{"formula": "Ti₄AgAl₃", "sg": "I4/mmm, No. 139", "xc": "HSE06", "mean density of states in a window of roughly ±0.2 eV centred on E_F [states/eV per atom]": 0.683, "arithmetic mean of the Voigt and Reuss shear moduli [GPa]": 59.39, "VRH-averaged elastic modulus E [GPa]": 153.3, "elastic stiffness coefficient c11 [GPa]": 175.5, "elastic stiffness coefficient c12 [GPa]": 87.88, "elastic stiffness coefficient c13 [GPa]": 98.42}
{"formula": "Hf₂Se", "sg": "P6₃/mmc, No. 194", "xc": "PBEsol", "mean density of states in a window of roughly ±0.2 eV centred on E_F [states/eV per atom]": 0.395}
{"formula": "TaCuAg", "sg": "P4/nmm, No. 129", "xc": "r2SCAN-L", "mean density of states in a window of roughly ±0.2 eV centred on E_F [states/eV per atom]": 0.464}
{"formula": "TiPd₂Sb", "sg": "P4/mmm, No. 123", "xc": "r2SCAN", "mean density of states in a window of roughly ±0.2 eV centred on E_F [states/eV per atom]": 0.546, "average electron speed at the Fermi level [10⁵ m/s]": 3.411, "free-carrier plasma energy averaged over all directions [eV]": 3.471, "intraband plasma frequency ω_p (E ∥ ab) [eV]": 3.089, "free-carrier plasma energy in the c direction [eV]": 4.130, "product of resistivity and electron mean free path, averaged over directions [10⁻¹⁶ Ω m²]": 17.30}
{"formula": "SrYAl4", "sg": "F-43m", "case": "-0.5% biaxial strain in the (110) plane", "xc": "LDA", "mean density of states in a window of roughly ±0.2 eV centred on E_F [states/eV per atom]": 0.562, "strain energy [meV per atom]": 0.469, "⟨σ_∥⟩ (tension positive) [GPa]": -0.811}
{"formula": "LaMg₂Ag₄", "sg": "I4/mmm, No. 139", "case": "on the lattice of SrMg2Ag4", "xc": "PBEsol", "remark": "doubtful", "mean density of states in a window of roughly ±0.2 eV centred on E_F [states/eV per atom]": 0.554}
{"formula": "HfCuSi2", "sg": "P4/nmm", "case": "+2.4% biaxial strain in the (001) plane", "xc": "optB88-vdW", "mean density of states in a window of roughly ±0.2 eV centred on E_F [states/eV per atom]": 0.425}
{"formula": "Cu2HgPbS4", "sg": "I-42m", "case": "at 2 GPa", "xc": "v2-sregTM", "mean density of states in a window of roughly ±0.2 eV centred on E_F [states/eV per atom]": 0.231}